{"formula": "Cs3 Ga1 S3", "sg": "C2/m, #12", "xc": "DD-r2SCANH with spin-orbit coupling", "excess of the least direct gap over the band gap by DD-r2SCANH [eV]": 0.00}
{"formula": "CdInGaGeN4", "sg": "Pc", "xc": "DD-r2SCANH with spin-orbit coupling", "excess of the least direct gap over the band gap by DD-r2SCANH [eV]": 0.00}
{"formula": "Hg3 O6 V2", "sg": "P21/c, #14", "xc": "DD-r2SCANH with spin-orbit coupling", "excess of the least direct gap over the band gap by DD-r2SCANH [eV]": 0.42}
{"formula": "F6 Ga1 Tl1", "sg": "R-3, #148", "xc": "DD-r2SCANH with spin-orbit coupling", "excess of the least direct gap over the band gap by DD-r2SCANH [eV]": 0.00}